* Gd2(CN2)3 (space group R-3c): DFT-HSE06 calculated smallest direct band-gap energy Eg,dir 5.30 eV
* In2Ni9Ti (space group P4/mmm, #123): DFT-r2SCAN magnetization 0.13 T, spin polarization at the Fermi level -78 %